Ag4TiTe4 (space group I-42m) was studied in r²SCAN, where its harmonic mean of the directional hole effective masses equals 0.799 m_0.